Computed values

With hybrid DFT (HSE06), we obtain for CdTi₂O₅ (space group Cmcm) a theoretical band gap of 4.23 eV.
With hybrid DFT (HSE06), we obtain for SrMgH4 (space group Cmc21) a theoretical band gap of 3.66 eV.
With hybrid DFT (HSE06), we obtain for Ca₂TiO₄ (space group I4/mmm) a theoretical band gap of 3.49 eV.
Calculations on Cu₃NbSe₂S₂ (space group Cmm2) with DD-r²SCANH with spin-orbit coupling yield a theoretical band gap of 2.48 eV.
With DFT (r2SCAN), we obtain for BaIr₂B₂ (space group I4/mmm) a theoretical band gap of 0.00 eV.
With DD-r²SCANH with spin-orbit coupling, we obtain for Ba2LuTaO6 (space group Fm-3m) a theoretical band gap of 5.89 eV.
With DFT (PBEsol), we obtain for TaS (tantalum monosulfide) (space group P6̄m2) a theoretical band gap of 0.00 eV.
With hybrid DFT (HSE06), we obtain for B1 calcium monosulfide a theoretical band gap of 3.38 eV. In the lab, it shows a band gap of 4.43 eV (NaCl type, single crystal, 2 K, indirect, X conduction band to Gamma valence band).